First-principles data

Ni4CoFe5, (110)-oriented film, about 8 Å thick ({310} on the underlying tetragonal axes), with Mn for the outermost Fe; DFT (PBEsol); total magnetic moment per atom 1.87 μB per atom
Ni2PtCo3Mn2 [Cmmm]; r2SCAN+rVV10; total magnetic moment per atom 1.84 μB per atom
CsFeGaF6 [P312], (11-20) surface, 5.4 Å film; DFT (r2SCAN); total magnetic moment per atom 0.44 μB per atom
CrMo2W(110) slab [F-43m], 4.3 Å film; PBEsol+SOC; total magnetic moment per atom 0.06 μB per atom
Cu2Co(001) slab [I4/mmm], 5.5 Å film; DFT (LDA); total magnetic moment per atom 0.56 μB per atom
AuNiPd2(11-20) slab [R-3m], 4.1 Å film; DFT (PBEsol); total magnetic moment per atom 0.38 μB per atom
Fe6Ta7(10-11) slab [R-3m], 4.2 Å film; DFT (r2SCAN); total magnetic moment per atom 1.07 μB per atom
NbW, (111) film, about 7 Å thick, with V for the outermost Nb; hybrid DFT (HSE06); total magnetic moment per atom 0.71 μB per atom
Fe3As [P63/mmc], (0001) surface, 8.4 Å film; BEEF-vdW; total magnetic moment per atom 1.89 μB per atom
CoFe5Mn2(11-20) slab [P-6m2], 3.7 Å film; DFT (PBEsol) (remark: doubtful: the cells may differ in a second way, such as a distortion that only some of them made, so their differences needn't come from the stated change); total magnetic moment per atom 2.42 μB per atom
Co2Zr3Mg(110) slab [P4/mmm], 8.6 Å film; DFT (r2SCAN); total magnetic moment per atom 0.22 μB per atom
CoFeLa2O6(11-20) slab [R-3], 8.2 Å film; hybrid DFT (HSE06); total magnetic moment per atom 0.63 μB per atom
VPtSe3Te [Pm], sheet, 1 layer; DFT (r2SCAN); total magnetic moment per atom 0.18 μB per atom
Ni2Ir5Fe2(001) slab [C2/m], 11.1 Å film; DFT (PBEsol) (remark: not the ground state); total magnetic moment per atom 0.63 μB per atom
TlRuF6 [R-3m]; HISS; total magnetic moment per atom 0.38 μB per atom
Ir3Cr [Pm-3m]; DFT (r2SCAN); total magnetic moment per atom 0.34 μB per atom